{"compound": "amorphous InGaZnO4 (cooled at 270 K/ps)", "system": "In atom (bonded to 5 O; 3.46 Å from the defect) at an O vacancy holding one H (charge +1; as H on metal; the missing O was bonded to 2 In and 2 Zn; nearest metals Zn at 1.7 Å, Zn at 2.0 Å, In at 2.1 Å, In at 3.0 Å and In at 3.5 Å)", "method": "LAK on r2SCAN geometries", "remark": "such values missed their lab check, which had only other elements; a learned potential made the glass", "¹¹⁵In C_Q [MHz]": -223}